Within GAM, monoclinic Pb2CdSn3S6 in C2/m, No. 12 is found to have a hole mass (harmonic mean over directions) of 0.222 m_e.
hexagonal Zr3Ti3Sn2Ga in P-62m, No. 189 was studied in PBEsol, where its elastic constant C33 equals 156.4 GPa, its elastic constant C44 equals 88.74 GPa, its Poisson's ratio (Hill average) equals 0.266, its longitudinal speed of sound in a polycrystal equals 5.565 km/s, its transverse speed of sound in a polycrystal equals 3.142 km/s and its elastic Debye temperature equals 386.1 K.
CuGa2Te4 in I-42m (started as I-42m) was studied in PBEsol, where its bulk modulus equals 37 GPa.
Within PBEsol, triclinic HgMg2Zn2STe4 in P1, No. 1 (on the lattice of HgZn2Cd2STe4) is found to have a calculated smallest direct gap of 0.936 eV.
Within r2SCAN, monoclinic Mg2Pt2Ga3 in C2/m, No. 12 is found to have a calculated band gap of 0.00 eV.
Within r2SCAN, monoclinic TiMnO4 in P21/c, No. 14 (-1% biaxial strain in the (001) plane) is found to have a calculated smallest direct gap of 1.149 eV.
Within OFR2, tetragonal WFe6Ir in P4/mmm, No. 123 (remark: doubtful: it includes the strain energy of another functional's geometry) is found to have a formation energy of 0.02 eV per atom.
Within HSE06, TiMoSeTe3 in P-6m2 is found to have a calculated band gap of 0.00 eV.
TaO2 in P21/c was studied in rSCAN (remark: doubtful: it includes the strain energy of another functional's geometry), where its formation energy equals -2.90 eV per atom.
orthorhombic Cu2CoI4 in Fmm2, No. 42 (+2.25% biaxial strain in the (001) plane) was studied in r2SCAN, where its volume equals 31.4 Å³ per atom.
tetragonal Mn2CuGe in P4/mmm, No. 123 (spins up-up-down-down) was studied in AM05, where its net magnetic moment equals 0.00 μB per atom.
Within HSE06, hexagonal ZrPdGe in P63mc, No. 186 is found to have a bulk modulus of 147 GPa.
Within LDA, monoclinic Zr4Cd in C2/m, No. 12 (remark: doubtful: it includes the strain energy of another functional's geometry) is found to have a formation energy of -0.02 eV per atom.
In experiments on unstrained B (β-rhombohedral, R-3m), the band gap is 1.56 eV. alpha-B (+1.6% uniaxial strain along [11-20], other dimensions held) was studied in r2SCAN, where its calculated band gap equals 1.67 eV.
orthorhombic PbGe2SSe2 in Imm2, No. 44 was studied in WC, where its onset of strong absorption (10 per μm) equals 1.255 eV, its reflectance at 589 nm equals 52.41 %, its refractive index at 589 nm equals 4.925, its extinction coefficient at 589 nm equals 2.508, its refractive index at 193 nm equals 1.014 and its extinction coefficient at 193 nm equals 2.152.
Within SevenNet-l3i5 (machine-learned potential), tetragonal CaPdBN in P4/nmm, No. 129 (+3% biaxial strain in the (110) plane, other dimensions held) is found to have an energy relative to the unstrained cell of 18.37 meV/atom and a mean in-plane stress, positive in tension of 6.629 GPa.
Within rev-vdW-DF2, monoclinic GeS3 in P21/m, No. 11 (at 1.5 GPa) is found to have a volume of 20.6 Å³ per atom.
HfNi2Al5 in I4/mmm was studied in HSE12s, where its density of states within about 0.2 eV of the Fermi level equals 0.222 states/eV per atom.
Within MACE-MPA-0 (machine-learned potential), rhombohedral ZnH12TeO9 in R3, No. 146 is found to have an elastic constant C44 of 9.60 GPa, a Poisson's ratio (Hill average) of 0.284, a longitudinal speed of sound in a polycrystal of 4.275 km/s, a transverse speed of sound in a polycrystal of 2.348 km/s and an elastic Debye temperature of 372.0 K.
InGa3PSb3 in Amm2 (+3% biaxial strain in the (100) plane) was studied in r2SCAN, where its volume equals 29.3 Å³ per atom.
Within optB88-vdW, hexagonal Cu10AlIn in P-62m, No. 189 (+2% biaxial strain in the (0001) plane, other dimensions held) is found to have a density of states within about 0.4 eV of the Fermi level of 0.291 states/eV per atom.
monoclinic Pd4Cu3Sn2 in C2/m, No. 12 (-2% biaxial strain in the (100) plane) was studied in BLYP, where its density of states within about 0.2 eV of the Fermi level equals 0.287 states/eV per atom.
Within PBEsol, Rh is found to have a density of states within about 0.2 eV of the Fermi level of 1.275 states/eV per atom and a mean Fermi velocity of 6.195 10⁵ m/s.
trigonal ScZrTaO6 in P-31c, No. 163 (on the lattice of ScTiTaO6) was studied in PBEsol, where its elastic Debye temperature equals 551.2 K.
triclinic C4H12F4O2Se2Sn2 in P-1, No. 2 (at 2 GPa) was studied in rVV10, where its lowest optical phonon at the zone centre (negative if imaginary) equals 61.32 cm⁻¹.
rhombohedral BaBi2HfO6 in R3, No. 146 (+2.25% shear strain between [0001] and [1-100]) was studied in PET-MAD-S 1.6 (machine-learned potential), where its energy relative to the unstrained cell equals 0.427 meV/atom and its shear stress equals 0.418 GPa.
Within r²SCAN+D3(BJ), NS2 in Im-3 (remark: doubtful: two programs disagree under rev-vdW-DF2) is found to have a mean distance to the nearest neighbour of 1.540 Å.
Within AM05, Au4In in I4/m is found to have a density of states within about 0.2 eV of the Fermi level of 0.297 states/eV per atom.
Within r2SCAN, orthorhombic SiPdGe in Pnma, No. 62 is found to have a formation energy of -0.11 eV per atom.
C6H11AuCl2S3 in P212121 (-1% uniaxial strain along [001]) was studied in r²SCAN+D3(BJ), where its mean electron effective mass equals 2.16 electron masses.
rhombohedral Pb4CdS2Se3 in R3m, No. 160 (at 2 GPa) was studied in r2SCAN, where its calculated smallest direct gap equals 0.750 eV.
orthorhombic GaAlBP3 in Imm2, No. 44 was studied in PBEsol+D3(BJ), where its hole mass (harmonic mean over directions) equals 0.281 m_e.